DFT results

LAK predicts that CsRbW4S12 in F-43m has a density of states within about 0.4 eV of the Fermi level of 0.449 states/eV per atom.

GFN1-xTB (tight binding) predicts that monoclinic GeSi8C3 in Cm (uniaxially strained by +2% along [001], zero transverse strain) has a density of states within about 0.4 eV of the Fermi level of 0.166 states/eV per atom, an energy relative to the unstrained cell of 4.043 meV/atom and a uniaxial stress, positive in tension of 3.684 GPa.

PBEsol predicts that hexagonal Ti3Nb2Al3 in P6_3/mcm has a density of states within about 0.4 eV of the Fermi level of 0.877 states/eV per atom.

optB86b-vdW predicts that La2Cu2ZnSn in Pc has a density of states within about 0.4 eV of the Fermi level of 0.739 states/eV per atom.